With DFT (r2SCAN), we obtain for Pb2Ta2O7 [C2/m, #12] a volume of 18.2 Å³ per atom.
With SevenNet-0 (machine-learned potential), we obtain for RuBiO4 [Cmcm, #63] a volume of 13.5 Å³ per atom.
With MACE-MPA-0 (machine-learned potential), we obtain for HfMoN [P4/nmm, #129] a volume of 13.2 Å³ per atom.
Calculations on Co3Pd [I4/mmm, #139] with r2SCAN+rVV10 yield a volume of 11.9 Å³ per atom.